## Li2 O11 Ta4 in R-3c, #167
r²SCAN results
compression modulus: 170 GPa

## Li6 N4 Os1 in P42/nmc, #137
r²SCAN results
V/N: 9.8 Å^3/atom

## Bi1 Mg2 O4 in Fd-3m, #227
HSE results
calculated E_g: 0.73 eV

## ZnMnS2 in P3m1
HSE results
calculated E_g: 3.29 eV

## Ag1 Al3 As2 Te2 in P-4m2, #115
r²SCAN results
compression modulus: 60 GPa

## As4 Be1 Mg1 Si2 in I-4, #82
r²SCAN results
rigidity modulus: 44 GPa
Young's modulus E: 109 GPa

## SiClF3 in Cmc21, (021) surface
r²SCAN+rVV10 results
specific surface energy: 0.11 J/m²

## NiV2O6 in P-1
r²SCAN+U+rVV10 results
formation energy from the elements: -2.09 eV atom⁻¹